Computed values

Task: estimate the ωB97M-V//r2SCAN+rVV10 result for the reaction Ga* + F* + HCOOH(g) → Ga(HCOO)* + HF(g) at a top Ga atom (originally bonded to 6 F) on GaF3(01-12) surface at a six-coordinate site (2.01 nm² cell) (remark: not checked against measurements; a state may be metastable).
Answer: reaction energy of the ligand's uptake -1.15 eV

Q: What does DD-RSH-CAM give for Re incorporated on the Si sublattice (Re_Si) in zirconium silicate (I41/amd)?
A: The emission width at 300 K (hole capture at charge 0) is 0.81 eV.